According to r²SCAN, rhombohedral InHgRh3S2 (space group R-3m, rhombohedral) has a theoretical band gap of 0.00 eV. At the r²SCAN level, monoclinic YLa5F18 (space group Cm, monoclinic) shows a theoretical band gap of 7.07 eV. According to r2SCAN+rVV10, rhombohedral La2P (space group R-3m, rhombohedral) has a theoretical band gap of 0.00 eV. According to HSE, RbCdScTe3 (space group R-3m) has a theoretical band gap of 1.73 eV. According to HSE, BaCuScTe3 (space group Cmcm) has a theoretical band gap of 0.91 eV. According to HSE, tetragonal CaB2C2 (space group I4/mcm, tetragonal) has a theoretical band gap of 1.01 eV. As measured, TiS2 (C6, P-3m1) has an optical gap of 0.7 eV (298 K, Ti1+xS2, x near 0). According to r²SCAN, trigonal TiS2 (space group P-3m1, trigonal) has a theoretical band gap of 0.35 eV. According to HSE, trigonal Y2GeCl2 (space group P-3m1, trigonal) has a theoretical band gap of 0.44 eV.